DFT results

At the r²SCAN-D4/SMD//B3LYP-D4 with 12 explicit outer waters level, the aqueous conversion of [Ti(OH)4(H2O)2] and C6H6O2 into [Ti(C6H4O2)(OH)2(H2O)2] with elimination of 2 H2O (ligand, in any protonation state: catecholate) (remark: not checked against measurements, and ωB97M-V/SMD's mean absolute error on binding constants is 1.8 log units) shows a decimal logarithm of the equilibrium constant K at 25 °C of 7.6. According to ωB97M-V/C-PCM//B3LYP-D4 with no outer waters, the reaction [Ge(OH)6]²⁻ + C6H6O2 ⇌ [Ge(C6H4O2)(OH)4]²⁻ + 2 H2O in aqueous solution (ligand, in any protonation state: catecholate) (remark: not checked against measurements, and ωB97M-V/SMD's mean absolute error on binding constants is 8.1 log units) has a decimal logarithm of the equilibrium constant K at 25 °C of 15.5.